First-principles data

Calculations on the dissociation of adsorbed SiH₂Cl₂ into adsorbed SiHCl₂ and H on CO-precovered Ni/Si-terminated NiSi(111) (8.6 CO/nm²) (slab area 1.16 × 10⁻¹⁴ cm² per cell) with rev-vdW-DF2 (remark: this method missed its lab check on clean surfaces' barriers; the barrier may be too high, as the path starts above the reactants' lowest state) yield an energy of the transition state relative to the gas-phase reactant of 1.01 eV and an energy of the transition state less that on the clean surface, both relative to the gas of 1.22 eV.
With r2SCAN with a full core hole, we obtain for an O atom (neighbours Ga at 1.95 Å (which has 5 O), In at 2.10 Å (6 O), In at 2.11 Å (6 O); 3.62 Å from the defect) at an O vacancy (charge 0; the missing O was bonded to 2 In and 1 Ga; nearest metals Ga at 1.6 Å, In at 1.9 Å, In at 2.4 Å, Ga at 3.0 Å and Ga at 3.4 Å) in amorphous InGaO_x (In/Ga = 1/2) (1 eV broadening applied, energy calibrant: measured ZnO peak) (remark: such values missed their lab check; a learned potential made the glass) an onset of the O K-edge absorption (where the cross-section reaches 0.25 Mb) of 531.47 eV, a centroid of the O K-edge absorption (over 528 to 548 eV) of 538.34 eV, a peak energy of the O K-edge absorption (1st of 4 peaks) of 533.3 eV, a peak energy of the O K-edge absorption (2nd of 4 peaks) of 537.8 eV, a peak energy of the O K-edge absorption (3rd of 4 peaks) of 540.3 eV and a peak energy of the O K-edge absorption (4th of 4 peaks) of 545.1 eV.
With GGA-PBEsol, we obtain for monolayer Al₂S₂Se in the α-In₂Se₃ structure with atomic sequence S–Al–S–Al–Se from bottom to top (energy zero: polar form, fourfold metal down, structure: polarization reversed, lattice relaxed for this structure) (remark: not checked against measurements) an energy relative to the polar form of 56.87 meV per 5-atom cell.
Calculations on an O atom (of a hydroxyl; neighbours Ga at 1.92 Å (which has 3 O), Ga at 1.96 Å (5 O); H at 0.978 Å; 0.98 Å from the defect) at interstitial H (charge -1; as a hydroxyl; nearest metals Ga at 2.5 Å, Ga at 2.5 Å, Ga at 2.8 Å, Ga at 2.9 Å and Ga at 3.1 Å) in amorphous Ga2O3 with r²SCAN (remark: such values missed their lab check; a learned potential made the glass; metals trap two of the electrons) yield a quadrupole coupling C_Q of ¹⁷O of 6.87 MHz and a field-gradient asymmetry η of 0.32.
With harmonic transition-state theory on rev-vdW-DF2, we obtain for C₂H₆* → 2 CH₃* on Al-terminated Ni₂Al₃(101̄1) (remark: this method missed its lab check on barriers) a log10 of the forward rate constant in s⁻¹ (200 °C) of -9.9, a log10 of the forward rate constant in s⁻¹ (300 °C) of -5.9, a log10 of the forward rate constant in s⁻¹ (400 °C) of -3.1, a log10 of the backward rate constant in s⁻¹ (300 °C, per site at unit coverages) of -13.5 and a log10 of the reaction probability per collision from the gas (300 °C) of -17.7.
Calculations on a complex of an O-on-P substitution and a Si-on-In substitution (O_{P}–Si_{In}) in zinc-blende InP (charge +1, spin 1/2, about Cs symmetry, nucleus: In with 4 P at 2.55 to 2.59 Å, 4.19 Å from the atom with the most spin, mean of 2 alike) with HSE (remark: this charge is never the stable one) yield a net spin on the atom (in its Voronoi cell) of 0.007 electrons, a net s spin on the atom (in its PAW sphere) of 0.002 electrons, a net p spin on the atom (in its PAW sphere) of 0.004 electrons and a net d spin on the atom (in its PAW sphere) of 0.001 electrons.
With r2SCAN+rVV10, we obtain for the reaction Sn(acnac)3* + F* → Sn vacancy + SnF(acnac)3(g) (acnac = 4-iminopent-2-en-2-olate) at a top Sn atom (originally bonded to 5 O and 1 F) on fluorinated (110)-oriented rutile SnO₂ with a surface fluorine concentration of 9.3 atoms nm⁻² (periodic surface cell, 1.29 nm² in area) (remark: not checked against measurements; a state may be metastable; crowded by its periodic images; sensitive to the slab's thickness) a desorption energy of the etch product of 4.10 eV.
Calculations on a Rh-on-Mg substitution (Rh_{Mg}) in cubic ordered Mg₀.₂₅Zn₀.₇₅Se [P4̄3m] (alloy with ordered site occupancies) with HSE (remark: less sure for a partly filled d or f shell; the host's gap may be too narrow) yield a transition level above valence band (+1/0) of 0.45 eV, a transition level below conduction band (+1/0) of 2.19 eV, a transition level above valence band (0/-1) of 2.07 eV and a transition level below conduction band (0/-1) of 0.57 eV.
Calculations on a Sn-on-Mg substitution (Sn_{Mg}) in B1 MgO (charge +1, spin 1/2, about Oh symmetry, nucleus: O with 5 Mg at 2.07 to 2.16 Å and 1 Sn at 2.18 Å, 2.18 Å from the atom with the most spin, mean of 6 alike) with HSE (remark: this charge is never the stable one) yield a net p spin on the atom (in its PAW sphere) of 0.067 electrons.
With r²SCAN, we obtain for interstitial O near the interface of amorphous HfO2 on amorphous Al2O3 (1.5 Å into the amorphous Al2O3 from interface 1, bonded to 2 O at charge +2, bonded to 2 Al + 1 Hf at charge -2) (remark: one site in one model; shallow levels aren't counted) a stable charge with the Fermi level at the VBM of amorphous HfO2 of 0.00 e and a stable charge with the Fermi level at the CBM of amorphous HfO2 of -2 e.
With r2SCAN molecular dynamics, we obtain for the recoil ejection of O from the surface of ruthenium (0001) (clean starting surface, added oxygen coverage 11.9 nm⁻²) (outermost O atom with 3 O-Ru bonds to the surface, 5.392 eV recoil along the outward surface normal, 0.76 nm² cell, 0 K, single trajectory) a magnetic moment within the O's atomic spheres (at 7.06 fs) of 0.00 μB, a magnetic moment within the O's atomic spheres (at 16.97 fs) of 1.11 μB, a magnetic moment within the O's atomic spheres (at 32.61 fs) of 1.38 μB and a magnetic moment within the O's atomic spheres (at 53.61 fs) of 1.50 μB.
With r2SCAN with semicore states, we obtain for an O atom (bonded to 1 In and 2 Ga at 1.85 to 2.26 Å) in amorphous In-Ga oxide (In:Ga = 3:1) (defect-free, quenched sample 7) (remark: such values missed their lab check; a learned potential made the glass) a quadrupole coupling C_Q of ¹⁷O of 3.80 MHz.
Calculations on an interstitial O₂ molecule in amorphous In-Ga-Zn oxide (In:Ga:Zn = 2:1:3) (at the edge of a void, where it stays an S = 1 O₂ molecule at net charge 0, one O with no metal neighbor and the other attached to Zn at 2.39 Å) with r²SCAN (remark: a learned potential made the glass; not checked against measurements, and a related check on crystals missed; one site in one model; includes a lasting rearrangement of the glass) yield a transition level below conduction band (0/-2) of 0.43 eV, a transition level below conduction band (0/-1) of 0.43 eV and a transition level below conduction band (-1/-2) of 0.42 eV.
Calculations on interstitial Mo in luzonite Ga3AlAs4 [P-43m] (an ordered alloy) with HSE yield a distance from the Mo atom to its nearest neighbour, Ga (charge +2) of 2.61 Å, a distance from the Mo atom to its nearest neighbour, Al (charge +1) of 2.60 Å and a distance from the Mo atom to its nearest neighbour, Ga (charge 0) of 2.55 Å.
Calculations on the gas-phase dissociative ionization e⁻ + MnCp(CO)(NH3) → MnCp(NH3) + CO⁺ + 2 e⁻ with ωB97M-V//ωB97X-D3(BJ) (remark: not checked against measurements; a ground state's spin is unsure) yield a thermochemical threshold energy at 0 K of 14.83 eV.
With r²SCAN, we obtain for K interstitial in a-Mo₂C (seeded in the largest open-volume sites and relaxed, site-averaged) (remark: a learned potential made the glass) a Bader charge of K (at the easiest hop's saddle) of 0.49 e, a Bader volume of K (at the easiest hop's saddle) of 13.3 Å³, a magnetic moment of K (at the easiest hop's saddle) of 0 μB and a distance from K to its nearest atom (at the easiest hop's saddle) of 2.40 Å.
With RPBE//rev-vdW-DF2, we obtain for the reaction SiH3N(CH3)2* → SiH2N(CH3)2* + H* on Si-terminated tetragonal MoSi2(112) precovered with 6.5 Br per nm² (1.24 nm² cell) (remark: the layer has a lower arrangement that the search missed; the surface itself rearranges) an energy of the transition state relative to the gas-phase reactant of 1.96 eV and an energy of the transition state less that on the clean surface, both relative to the gas of 1.74 eV.
Calculations on the gas-phase dissociative electron attachment e⁻ + Hf(NMe2)3(O2CH) → Hf(NMe2)2(O2CH) + NMe2⁻ with PBE0-D3(BJ)//ωB97X-D3(BJ) (remark: not checked against measurements) yield a thermochemical threshold energy at 0 K of 3.65 eV.
Calculations on an In atom (with a share of the trapped electrons; neighbours O at 2.06, 2.18 and 2.20 Å; nearest metal In at 2.79 Å; 2.01 Å from the defect) at an O vacancy (charge 0; the missing O was bonded to 4 In; nearest metals In at 2.0 Å, In at 2.1 Å, In at 2.5 Å, In at 2.7 Å and Ga at 3.4 Å) in amorphous In-Ga-Zn oxide (In:Ga:Zn = 4:1:1) with r²SCAN (remark: a learned potential made the glass) yield a gain of s electrons in the atom's sphere (relative to the same atom without the defect) of 0.17.
With HSE, we obtain for a Cr-on-Zn substitution (Cr_{Zn}) in cubic ordered ZnSe₀.₂₅S₀.₇₅ [P4̄3m] (alloy with ordered site occupancies) (remark: less sure for a partly filled d or f shell; the host's gap may be too narrow; this method missed its lab check) a transition level above valence band (+1/0) of 0.73 eV, a transition level below conduction band (+1/0) of 2.30 eV, a transition level above valence band (0/-1) of 2.49 eV and a transition level below conduction band (0/-1) of 0.54 eV.
With rev-vdW-DF2, we obtain for (CH3)3CNH2 adsorbed on Rh(111) precovered with 1.9 (MeCp) per nm² (1.57 nm² cell) (remark: this method missed its lab check on clean surfaces; the clean surface's cell may differ in width) a change in adsorption energy from the clean surface (positive if weaker) of 0.19 eV.
Calculations on Nb on Ge's site in Ge4Se3S [P-1] (an ordered alloy, on the 2i site with 1 S + 2 Se neighbours at a mean 2.53 Å) with r2SCAN+rVV10 yield a distance from the Nb atom to its nearest neighbour, S (charge +2) of 2.39 Å, a displacement of the Nb atom from the lattice site (charge +2) of 0.48 Å, a distance from the Nb atom to its nearest neighbour, S (charge +1) of 2.51 Å, a displacement of the Nb atom from the lattice site (charge +1) of 0.54 Å, a distance from the Nb atom to its nearest neighbour, S (charge 0) of 2.54 Å and a displacement of the Nb atom from the lattice site (charge 0) of 0.75 Å.
Calculations on a Sn-on-C substitution (Sn_{C}) in cubic ZrC [Fm3̄m] (element-rich limits at μi = μi(pure element) or where a vacancy formation energy reaches zero, other compounds neglected) with PBEsol on r2SCAN geometries (remark: not checked against measurements) yield a solution energy (Zr-rich, Sn from bulk Sn) of 4.50 eV and a solution energy (C-rich, Sn from bulk Sn) of 5.47 eV.
With ωB97M-V/SMD//B3LYP-D4, we obtain for the first intermediate in the aqueous oxidation of the Si-Si bond of Si(OH)F-Si on an edge of a ten-atom cage cut from silicon and capped with H, as on a (100) face (a cluster model of silicon) by peracetic acid with HF (3 further explicit waters, etchant at 1 mol/L, its parts already together, multistep oxidation; at this point: adduct) a Si-Si Wiberg bond order (bond to the leaving group) of 0.86, an intrinsic atomic orbital charge on the central Si of 1.17 e and an intrinsic atomic orbital charge on the leaving Si of -0.03 e.
Calculations on the ligand transfer F* + Al(CH3)2(OCH3) → OCH3* + AlF(CH3)2, which hands OCH3 to a top Si atom (originally bonded to 3 O and 1 F) on α-cristobalite SiO₂(101) with an F coverage of 4.9 nm⁻² (periodic surface cell, 1.63 nm² in area) with r2SCAN+rVV10 yield a zero-point correction to the adsorption energy before reaction of 0.1 eV and a zero-point correction to the reaction energy (from the separated reactants to the separated products) of 0.01 eV.
Calculations on interstitial C at the Si core of the Frank partial of vacancy type in SiC [P63mc] (4H polytype, Burgers vector 1/4[0001], line along ⟨11-20⟩, fault plane (0001), lowest core structure found, one defect per 12.3 Å of line) with r²SCAN (remark: this method missed its lab check in Si; may include the metastable core's own relaxation) yield a binding energy to the dislocation (positive if they attract, charge 0) of 5.61 eV, a binding energy to the dislocation (positive if they attract, charge +2) of 5.28 eV, a binding energy to the dislocation (positive if they attract, charge +1) of 4.96 eV and a binding energy to the dislocation (positive if they attract, charge -1) of 6.31 eV.
Calculations on CH₃OH adsorbed on the (211) face of iridium with an existing adlayer of 1.6 acac/nm² (1.82 nm² cell, acac: acetylacetonate) with RPBE//rev-vdW-DF2 (remark: the same calculation in rev-vdW-DF2 missed its lab check on clean surfaces; the layer has a lower arrangement that the search missed; the search may have missed a lower arrangement of the layer) yield an adsorption energy (negative if bound) of -0.24 eV.
With TASK on r2SCAN+rVV10 geometries, we obtain for HfS2 (P-3m1) with N on 1.04% of the S sites (3.1×10²⁰ cm⁻³) (bulk layered crystal, periodic array of neutral dopants, at the undoped r2SCAN+rVV10 lattice, no spin-orbit coupling) (remark: the same calculation in HSE06 missed its lab check) an optical effective mass along c (undoped host with as many holes in rigid bands) of 0.393 m_e and an optical effective mass perpendicular to c (undoped host with as many holes in rigid bands) of 2.52 m_e.
Calculations on a surface Hf atom (bonded to 6 O, and to F of the adsorbate; 1.5 Å below the adsorbate-free surface's top heavy atom) beside reacted SiMe3F (split into C3H9Si (on O) and F (on Hf)) on hydroxylated monoclinic HfO₂ (1̄11) facet with 2.3 terminal OH and 2.3 μ-OH groups per nm² (at a coverage of 0.76/nm²) with r2SCAN ΔSCF on r2SCAN+rVV10 geometries (remark: its lab check passed, but had no case like this; its calibration, in a metal, may not carry over; other products may be lower; less sure for a transition metal in a compound) yield a core-level Hf 4f7/2 binding energy (from the vacuum level of the adsorbate-free surface, calibrated to one measured line) of 21.45 eV.
Calculations on an O atom (bonded to 2 Ga and 1 Zn; 3.84 Å from the defect) at an O vacancy holding one H (charge +1; as H on metal; the missing O was bonded to 1 In and 2 Ga; nearest metals Ga at 1.8 Å, Ga at 1.9 Å, In at 2.4 Å, Ga at 3.2 Å and Ga at 3.5 Å) in non-crystalline In–Ga–Zn oxide with [In]:[Ga]:[Zn] = 1:4:1 with LAK on r2SCAN geometries (remark: such values missed their lab check; a learned potential made the glass) yield a quadrupole coupling C_Q of ¹⁷O of 4.87 MHz.
With rev-vdW-DF2, we obtain for an ordered monolayer of the sulfonic acid C18H38O3S (R-SO3H → RSO3* + ½ H2, R = octadecyl) on bare Au(111) (3.92 molecules per nm², 2 per cell) (remark: without the herringbone reconstruction) a number of gauche bonds in the tails of 0 per cell, a mean number of bonds to the surface of 2 per molecule and a mean bond length from the molecule's O to the surface's Au of 2.30 Å.
Calculations on Cd on Ti's site in tetragonal SrTiO3 [I4/mcm] (net spin 1 μB at charge +1 and 0 μB at charge 0, in a metastable form at charge 0) with r²SCAN (remark: one charge would lose its carrier to a band; depends on the cell's size; the host itself traps this carrier about as well; may include a distortion of the host itself; this method missed its lab check) yield a transition level above valence band (+1/0) of -0.01 eV and a transition level below conduction band (+1/0) of 2.31 eV.